First-principles data

| formula | symmetry | case | functional | result | experiment |
|---|---|---|---|---|---|
| Al2Ru | I4/mmm | uniaxial strain ε = +2% along [110] | WC | volume 14 Å³ per atom | - |
| CS2 | P42/mnm | - | evGW@r2SCAN | calculated smallest direct gap 6.255 eV | - |
| MnTiSe8 | P422 | - | MACE-MPA-0 (machine-learned potential) | bulk modulus 27 GPa | - |
| chalcopyrite silver gallium selenide | - | under 4 GPa | DFT-HSE06 | calculated smallest direct gap 1.596 eV | AgGaSe2 (chalcopyrite, I-42d) at ambient pressure: band gap 1.74 eV (direct) |